Calculated properties

VCuF<sub>4</sub> (space group P-1, #2); r2SCAN+U; cell volume per atom: 12.9 Å^3/atom
Ti3B (space group P21/m); r²SCAN; cell volume per atom: 14.0 Å^3/atom